H-Si(110) surface with each top Si atom singly terminated, etch step H2O2(g) → H2O (near the surface, with no covalent bond to it) + O (on the site's own Si and its neighbour Si), with the surface's Si-Si parted (the first reaction of H2O2 near the Si-Si back bond of (*Si)(*SiH)2Si(OH)), 1.25 nm² surface cell; r²SCAN+rVV10 (remark: its k-points omit Γ, so the gap may be too wide); vacuum-aligned HOMO level of the starting slab: -5.38 eV; lowest unoccupied orbital energy of the initial slab on the absolute vacuum scale: -3.31 eV
amorphous SiO2 with 1.4 free OH per nm², etch step (*O)3Si(OH) + H2O(g) → (*O)2Si(OH)2 + *OH (H2O breaking the Si-O back bond, with a neighbouring group of the surface as the proton's relay), at the Si that starts bonded to O at 1.62, O at 1.64, O at 1.64 and O at 1.66 Å, whose 1.64 Å bond breaks, 1.45 nm² cell; r²SCAN+rVV10 (remark: one patch of a glass that a learned potential made; one site of one small amorphous model; the surface is metastable, as it has a lower form); vacuum-aligned HOMO level of the starting slab: -8.00 eV; lowest unoccupied orbital energy of the initial slab on the absolute vacuum scale: -2.21 eV